Computed values

SnAg₂SeS₂ (Cmc2₁), selenium-site fluorine by r2SCAN+rVV10 with HSE06 band edges -> no. of unpaired electrons for defect charge +1 0.00, no. of unpaired electrons for defect charge 0 1, no. of unpaired electrons for defect charge -1 0.00
GaLa₂N₃ (C2/c), gallium-site magnesium by r2SCAN with HSE06 band edges (remark: further charges may be stable) -> no. of unpaired electrons for defect charge 0 1, no. of unpaired electrons for defect charge -1 0.00
PbC₁₂N₄H₁₀Br₂ (P-1), nitrogen-site oxygen, 2i site at (0.49, 0.56, 0.47) by r2SCAN+rVV10 with HSE06 band edges (remark: further charges may be stable) -> no. of unpaired electrons for defect charge +1 0.00, no. of unpaired electrons for defect charge 0 1
AlYSr₂Te₅ (Cmc2₁), yttrium vacancy defect by r2SCAN+rVV10 with HSE06 band edges (remark: further charges may be stable) -> no. of unpaired electrons for defect charge +1 0.00, no. of unpaired electrons for defect charge -1 0.00, no. of unpaired electrons for defect charge -2 1, no. of unpaired electrons for defect charge -3 0.00
DyLi₃Sb₂ (P-3m1), lithium-site chromium, 2d position, fractional coordinates 1/3, 2/3, 0.15 by r2SCAN with HSE06 band edges -> no. of unpaired electrons for defect charge 0 5
MgGeTeO₆ (P-31c), tellurium-on-germanium antisite by r2SCAN with HSE06 band edges (remark: further charges may be stable) -> no. of unpaired electrons for defect charge +2 0.00, no. of unpaired electrons for defect charge +1 1, no. of unpaired electrons for defect charge 0 0.00
InBa₂O₃F (P4/nmm), fluorine-site sulfur by r2SCAN with HSE06 band edges (remark: further charges may be stable) -> no. of unpaired electrons for defect charge 0 1, no. of unpaired electrons for defect charge -1 0.00
AgBi4F13 (I-4), Sr on Ag's site by r2SCAN with HSE06 band edges (remark: further charges may be stable) -> no. of unpaired electrons for defect charge +1 0.00, no. of unpaired electrons for defect charge 0 1